{"formula": "CdHg2Se2Te (110)", "sg": "Cmc21, #36", "case": "film 19.8 angstroms in thickness", "xc": "HSE06", "ionisation energy [eV]": 5.69}